First-principles data

Calculations on antiperovskite Lu<sub>3</sub>AlC with HSE06 yield a density of states within about 0.2 eV of the Fermi level of 0.098 states/eV per atom.
Calculations on L12 TiRh<sub>3</sub> (uniaxially strained by +3% along [111], zero transverse strain) with LDA (VWN) yield a density of states within about 0.2 eV of the Fermi level of 0.986 states/eV per atom and a mean Fermi velocity of 3.855 10⁵ m/s.
Calculations on SrCu<sub>5</sub> (space group F-43m) with r2SCAN yield a density of states within about 0.2 eV of the Fermi level of 0.563 states/eV per atom.
With r2SCAN+D3(BJ)-ATM, we obtain for TaWMo<sub>2</sub>As<sub>4</sub> (space group Pmm2) a density of states within about 0.2 eV of the Fermi level of 0.483 states/eV per atom.